Computed values

| Formula | Symmetry | Case | Method | Remark | Result | measured |
|---|---|---|---|---|---|---|
| Al2 As3 Ga4 N3 | P3m1 | - | LDA | - | calculated energy gap 0.00 eV | - |
| C6 Fe8 Ni15 | Fm-3m | - | PBE | - | lattice parameter a 10.36 Å | - |
| CrIr3 | Pm-3m | - | PBEsol | - | net magnetization 0.27 μB/atom | - |
| C1 Ge1 Sn2 | R3m | - | SevenNet-0 (machine-learned potential) | doubtful: it relaxed to a cell whose proportions differ from the given one's by over 8% | elastic stiffness constant C44 16.89 GPa; Hill-averaged Poisson ratio 0.383; HV (empirical estimate) 2.606 GPa; isotropic aggregate VP 3.832 km s⁻¹; shear sound speed (polycrystalline) 1.668 km s⁻¹; θD from the mean sound velocity 201.5 K | - |
| ordered K0.4Na0.6Cl | I4/mmm | - | PBEsol | - | lowest optical phonon frequency at Γ (imaginary shown as negative) 41.36 cm⁻¹; mean electronic dielectric constant ε∞ 2.480; static refractive index n(0) averaged over directions 1.575; ne − no -0.007 | - |
| Ga3AlO6 | R3 | - | PBE | - | hole eff. mass (directional harmonic avg.) 1.512 m₀ | - |
| zirconium orthosilicate | I-4m2 | - | GW (G₀W₀@PBE) | - | calculated energy gap 5.28 eV | ZrSiO4 (phase not stated): band gap 6.5 eV |
| Ta1 Ti1 | Cmmm | -1.5% uniaxial deformation along [100] | PBEsol | - | lattice parameter a 3.185 Å; cell parameter along the b axis 4.621 Å; c-axis lattice parameter 4.613 Å; density ρ 11.20 g/cc; ⟨dNN⟩ 2.803 Å; min. Ta–1NN distance 2.803 Å | - |